Simulation summary

compound; case; theory; remark; segregation energy from a substitutional site in bulk Cu (negative if bound) [eV]
fcc Cu Σ9 (221)[1-10] symmetrical tilt grain boundary with Ge impurity; substitutional at a Cu site 3.4 Å from the GB plane, one solute per 0.77 nm²; r²SCAN; this method missed its lab check; 0.08
ruthenium at the coincidence-lattice interface of copper (111) with the tantalum-terminated (0001) face of WC-type TaN; on the most loosely packed Cu site, 0.66 nm²/solute, 4:3 matched surface cells, rotated 30°, TaN strained by -0.6%/-0.6%; r²SCAN; "not checked against measurements; an idealized interface, with no sites tried inside the TaN"; -1.05